DFT results

rock salt barium selenide | MS2 | TO phonon at Γ 105 cm⁻¹; vs experimental value: zone-centre TO phonon = 100 cm⁻¹
rock-salt NbC (space group Fm-3m) | DFT (PBE) | TO phonon at Γ 517 cm⁻¹; vs experimental value: zone-centre TO phonon = 567 cm⁻¹ (zone-centre optical mode, TO and LO not distinguished)
gahnite (zinc aluminate) | HSE06 hybrid DFT (remark: the highest polar mode's) | TO phonon at Γ 658 cm⁻¹
indium arsenide | MS2 | TO phonon at Γ 209 cm⁻¹; vs experimental value: zone-centre TO phonon = 218 cm⁻¹ (table mostly at 300 K)